ordered Ga0.5Al0.5N [R-3m, #166], at p = 6 GPa by r2SCAN → computed smallest direct gap 3.745 eV
niobium tungsten boride (NbWB) [Cmcm, #63] by TM → formation energy -0.58 eV/atom
CaZn2Ge2 [C2/m] by MACE-MPA-0 (machine-learned potential) (remark: doubtful) → bulk modulus 59 GPa
copper nickel oxide (Cu2NiO2) [R-3m, #166] by PBEsol → density 7.562 g/cm³, mean distance to the nearest neighbour 2.057 Å, lattice constant a 2.797 Å, lattice constant c 21.18 Å, mean distance from the Cu site to its 12 nearest neighbours 2.560 Å
Bi2Te2Se [Immm, #71] by PBEsol → volume 32.9 Å³/atom
paramontroseite vanadium dioxide, (010) biaxial strain, ε∥ = +2.4%, ε⊥ = 0 by HSE12s → net magnetic moment 0.33 μB/atom
SrCaLa2Pd4As4 [C2/m] by HSE06 → formation energy -1.32 eV/atom
La3Y3Li3Mg2Al [Imm2, #44] by PBEsol → density of states within about 0.4 eV of the Fermi level 1.143 states/eV per atom, shear modulus (Hill average) 20.09 GPa, Young's modulus (Hill average) 51.06 GPa, Poisson's ratio (Hill average) 0.271, longitudinal speed of sound in a polycrystal 3.989 km/s, transverse speed of sound in a polycrystal 2.237 km/s
3R-tungsten disulfide [R3m, #160], +2.4% [1-100] uniaxial strain by HSE06+D3(BJ) → computed smallest direct gap 2.175 eV; vs experiment: unstrained WS2 (3R, R3m): smallest direct gap 2.06 eV (77 K, A exciton transition energy, exciton binding not added)
zirconium titanium nitride (ZrTiN) [Cmmm, #65] by PET-MAD-S 1.6 (machine-learned potential) → formation energy -1.43 eV/atom
scandium calcium tin oxide (Sc2CaSnO6) [R3, #146] by WC (remark: doubtful: it includes the strain energy of another functional's geometry) → formation energy -2.95 eV/atom
Mg-Ir-Ag compound Mg3Ir2Ag [P4/mmm, #123] by SevenNet-l3i5 (machine-learned potential) → lowest optical phonon at the zone centre (negative if imaginary) 74.34 cm⁻¹
Hf2ZrC2N [I4mm, #107] by PBEsol → resistivity times mean free path, ρλ (in the basal plane) 13.31 10⁻¹⁶ Ω m², resistivity times mean free path, ρλ (along c) 14.09 10⁻¹⁶ Ω m², Poisson's ratio (Hill average) 0.196, longitudinal speed of sound in a polycrystal 6.834 km/s, transverse speed of sound in a polycrystal 4.201 km/s, elastic Debye temperature 600.8 K
BaMgAsH [P3m1, #156], fixed BaMgSbH cell by DD-RSH-CAM → computed smallest direct gap 2.224 eV
brownmillerite Sr2In2O5 [Ima2], -1.2% biaxial strain in the (100) plane by PBEsol → energy relative to the unstrained cell 2.302 meV/atom, mean in-plane stress, positive in tension -2.006 GPa
Ag-Ni-Sn compound AgNiSn [P4/nmm, #129] by MS-B86bl → density of states within about 0.2 eV of the Fermi level 0.584 states/eV per atom
barium yttrium zirconium oxide (Ba2YZrO6) [C2/m, #12], (001) biaxial strain, ε = -2.4% by PBEsol → lowest optical phonon at the zone centre (negative if imaginary) 81.13 cm⁻¹
LaPdSi [P-6m2], +2.4% uniaxial strain along [1-100] by PET-MAD-S 1.6 (machine-learned potential) (remark: without LO-TO splitting) → highest zone-center phonon frequency 270 cm-1
Ga4Al3P3Sb4 [R3m] by PBEsol (remark: without LO-TO splitting) → highest zone-center phonon frequency 423 cm-1
SrSnSSe [Pmm2, #25] by PET-OMAD-S (machine-learned potential) (remark: without LO-TO splitting) → highest zone-center phonon frequency 211 cm-1
silver copper gold antimonide (Ag4Cu3AuSb4) [I-42m, #121] by r2SCAN → density of states within about 0.4 eV of the Fermi level 0.306 states/eV per atom, highest zone-centre vibration of the computed cell 166.9 cm⁻¹, energy of mixing from AgCuSb and AgAuSb in the P4/nmm structure 4.996 meV/atom
Y-Co-Sn compound YCo4Sn [Cmmm, #65] by HSEsol → net magnetic moment 1.27 μB/atom
ZrZn7 [Fm-3m] by PBEsol → Poisson's ratio (Hill average) 0.381
Ti-Ru-Al compound Ti2RuAl3 [P3m1, #156] by PBEsol → lowest optical phonon at the zone centre (negative if imaginary) 39.97 cm⁻¹